Calculated properties

1. Ge₃HfPd₃Sc₂ (space group Amm2, #38): r2SCAN+SOC (remark: doubtful: it includes the strain energy of another functional's geometry) formation energy -0.93 eV/atom
2. AlGa₂P₃ (space group C2, #5): r²SCAN formation energy -0.59 eV/atom
3. ordered AgCd₂In₀.₅Ga₀.₅Se₄ (space group Amm2, #38): HSE formation energy -0.66 eV/atom
4. AlRbS₂ (space group Ama2, #40): r²SCAN formation energy -1.51 eV/atom
5. F₈MgO₂V₂ (space group C2/m, #12), ultrathin sheet, 1 layer: HSE06+D3(BJ) (remark: doubtful: it includes the strain energy of another functional's geometry) formation energy -2.91 eV/atom
6. B₄NbV₃ (space group Cm, #8): r2SCAN-L (remark: doubtful: it includes the strain energy of another functional's geometry) formation energy -0.78 eV/atom
7. Ag₂Cl₆Rh (space group R-3, #148), ultrathin sheet, 1 layer: rVV10 formation energy -0.61 eV/atom
8. AgLiSc₂Se₄ (space group Ima2, #46): r²SCAN formation energy -1.52 eV/atom
9. MnAu6Ag2 (space group C2/m): DFT-LDA (remark: doubtful: it includes the strain energy of another functional's geometry) formation energy 0.01 eV/atom
10. RbKNaCuF6 (space group F-43m): SevenNet-l3i5 (machine-learned potential) formation energy -2.36 eV/atom
11. AgAlNiTi₃ (space group I4/mmm, #139): GAM (remark: doubtful: it includes the strain energy of another functional's geometry) formation energy -0.04 eV/atom
12. Ru₄Ta₅W (space group P4/mmm, #123): r2SCAN+D3(BJ) formation energy -0.33 eV/atom